First-principles data

DFT-r2SCAN run on strontium bismuth vanadium oxide Sr2Bi3V3O14 in P-1 finished: ΔE_f = -2.4 eV/atom